Simulation summary

Mo, diffusion of the Ni_{Mo}-v_{Mo} complex, path: the lowest for long-range travel / PBEsol (remark: this method missed its lab check) / migration barrier at a hydrostatic volumetric strain of -1.5%: 1.126 eV / migration barrier at a hydrostatic volumetric strain of +1.5%: 1.158 eV / diffusion barrier with -2% equibiaxial strain applied in the (110) plane (most favourable orientation): 1.034 eV / diffusion barrier with +2% equibiaxial strain applied in the (110) plane (most favourable orientation): 1.051 eV / diffusion barrier for the most favourable orientation under uniaxial [100] loading, strain -1%: 1.121 eV / diffusion barrier for the most favourable orientation under uniaxial [100] loading, strain +1%: 1.127 eV
diamond (C), Mg_{i} migration, path: the lowest for long-range travel, charge +2 / r²SCAN (remark: this method missed its lab check) / migration barrier at a hydrostatic volumetric strain of -1.5%: 2.090 eV / migration barrier at a hydrostatic volumetric strain of +1.5%: 1.975 eV / diffusion barrier with -2% equibiaxial strain applied in the (001) plane (most favourable orientation): 2.163 eV / diffusion barrier with +2% equibiaxial strain applied in the (001) plane (most favourable orientation): 1.891 eV / diffusion barrier for the most favourable orientation under uniaxial [110] loading, strain -1%: 1.920 eV / diffusion barrier for the most favourable orientation under uniaxial [110] loading, strain +1%: 1.857 eV